Computed values

According to r²SCAN, Ag1 Au1 Ga1 in No. 187 has a G-modulus of 18.8 GPa, an elastic modulus (E) of 53.1 GPa, a Poisson's ratio of 0.41, a crystal density of 12.1 g/cm³, an inverse volume compressibility of 99.6 GPa and an elastic anisotropy index Aᵁ of 0.34. According to r²SCAN, Rh2 Ti1 Zn1 in No. 123 has a G-modulus of 83.6 GPa, an elastic modulus (E) of 221 GPa, a Poisson's ratio of 0.32, a crystal density of 9.50 g/cm³, an inverse volume compressibility of 205 GPa and an elastic anisotropy index Aᵁ of 0.35. At the r²SCAN level, Mg2 Rh1 Zn1 in No. 63 shows a G-modulus of 39.7 GPa, an elastic modulus (E) of 103 GPa, a Poisson's ratio of 0.29, a crystal density of 5.44 g/cm³, an inverse volume compressibility of 82.4 GPa and an elastic anisotropy index Aᵁ of 0.58. According to r²SCAN, Ge1 O6 Se1 Sr1 in No. 149 has a G-modulus of 62.0 GPa, an elastic modulus (E) of 159 GPa, a Poisson's ratio of 0.28, a crystal density of 4.91 g/cm³, an inverse volume compressibility of 113 GPa and an elastic anisotropy index Aᵁ of 1.3.